Computed values

r2SCAN on r2SCAN+rVV10 geometries run on bare Ta(110) slab, adsorbed product of the step WCl5 → WCl4* + Cl*, coverage 0.81 per nm² (remark: the product may have lower forms) finished: work function after adsorption = 3.95 eV